Calculated properties

Q: What does SCAN give for Ag<sub>2</sub>AlGaS<sub>4</sub> (I-4) ((1,1) superlattice) (remark: doubtful: it includes the strain energy of another functional's geometry)?
A: The formation enthalpy is -0.76 eV per atom.

Q: What does PET-MAD-S 1.6 (machine-learned potential) give for HfNbSi (Ima2)?
A: The formation enthalpy is -0.72 eV per atom.

Task: estimate the HSE06 hybrid DFT result for YLu (P-3m1) ((4,4) superlattice).
Answer: formation enthalpy 0.00 eV per atom

Q: What does r2SCAN+D3(BJ) give for ZrSeHBr (R3m)?
A: The formation enthalpy is -1.41 eV per atom.

Task: estimate the r2SCAN meta-GGA result for orthorhombic gallium(III) selenide.
Answer: formation enthalpy -0.70 eV per atom
As measured, Ga2Se3 (phase not stated) has a formation enthalpy of -406 kJ/mol (298 K, emf cell).

Task: estimate the PET-OMAD-S (machine-learned potential) result for Ca<sub>4</sub>Pt<sub>4</sub>ZnCd (Pmmn) ((2,2) superlattice).
Answer: formation enthalpy -0.81 eV per atom

Task: estimate the WC result for NiAs-type IrSn (P63/mmc).
Answer: formation enthalpy -0.24 eV per atom

Q: What does RPA@r2SCAN give for rutile tungsten dioxide (P4<sub>2</sub>/mnm)?
A: The formation enthalpy is -1.90 eV per atom.
Experimentally, WO2 (P21/c) has a formation enthalpy of -589.9 kJ/mol (298 K).